alpha-quartz SiO2 (space group P3221)
functional: rigid-ion Morse (force field)
ΔE (vs. I-4m2 phase): -266.6 meV/atom

cubic SiGa (space group F-43m, #216)
functional: SevenNet-0 (machine-learned potential)
ΔE (vs. I-4m2 phase): -132.7 meV/atom

zinc-blende SiGe (space group F-43m)
functional: GFN1-xTB (tight binding)
ΔE (vs. I-4m2 phase): 10.16 meV/atom

SiSn (space group P63mc)
functional: optB88-vdW
ΔE (vs. I-4m2 phase): -215.2 meV/atom